Calculated properties

| crystal | space group | theory | remark | highest optical phonon frequency at Γ [cm^-1] |
|---|---|---|---|---|
| orthorhombic Ir-Co-Al compound IrCo2Al | Immm, no. 71 | PET-OMat-S (machine-learned potential) | without LO-TO splitting | 370 |
| monoclinic barium thorium telluride (BaThTe4) | C2/m, no. 12 | MACE-MPA-0 (machine-learned potential) | without LO-TO splitting | 160 |
| monoclinic ruthenium nickel germanide (RuNiGe2) | P2_1, no. 4 | PET-OMat-S (machine-learned potential) | without LO-TO splitting | 278 |
| orthorhombic yttrium scandium indium nitride (YScInN3) | Imm2, no. 44 | PBE | without LO-TO splitting | 516 |
| monoclinic Co-Ni compound Co5Ni | P2/m, no. 10 | SevenNet-l3i5 (machine-learned potential) | without LO-TO splitting | 276 |
| orthorhombic As2Ga2In3P3 | Imm2, no. 44 | SevenNet-0 (machine-learned potential) | without LO-TO splitting | 310 |
| AgCuAl | C2/m | EAM (force field) | doubtful: it relaxed to a cell whose proportions differ from the given one's by over 8%; without LO-TO splitting | 300 |
| tetragonal Fe-Co-Ni compound Fe2CoNi2 | I4/mmm, no. 139 | EAM (force field) | without LO-TO splitting | 290 |